| formula | symmetry | theory | result |
|---|---|---|---|
| intermetallic Mn₂TaAl | P4/mmm | r2SCAN with spin–orbit coupling | magnetic anisotropy constant 9.51 MJ/m³; magnetic anisotropy energy 1.7 meV per magnetic atom; magnetic anisotropy field 29 T; magnetic hardness parameter 4.15; bound on the energy product 138 kJ/m³; spin magnetisation 0.83 T |
| calcium platinum aluminum silicide Ca₂Pt₄AlSi₃ | P4̄m2 | DFT (r2SCAN) | formation energy -1.05 eV/atom |
| barium cerium chromium sulfide Ba₃CeCrS₆ | R3̄c | r2SCAN+rVV10 | net magnetic moment 0.09 μB/atom |
| intermetallic NbNiGa | F4̄3m | DFT (r2SCAN) | energy above hull 0.0 meV/atom; cohesive energy 5.08 eV/atom; density 7.90 g/cm³ |